B3LYP-D4/C-PCM with no outer waters run on aqueous [Co(HO2)2(H2O)3], trigonal bipyramidal, quartet, ligand bound by 2 O, protonated at O ×2; ligand, in any protonation state: peroxide finished: distance between cobalt and the coordinating oxygen of the ligand = 1.927 angstrom, min. Co–water bond length = 2.074 angstrom, max. cobalt–water bond length r(Co–O_w) = 2.208 angstrom
B3LYP-D4/C-PCM with no outer waters run on water-solvated [Co(HO₂)(OH)(H₂O)₄] complex, octahedral, quartet, ligand bound by 1 O, protonated at O; ligand, in any protonation state: peroxide finished: distance between cobalt and the coordinating oxygen of the ligand = 1.990 angstrom, cobalt–hydroxide bond length = 2.035 angstrom, min. Co–water bond length = 2.171 angstrom, max. cobalt–water bond length r(Co–O_w) = 2.266 angstrom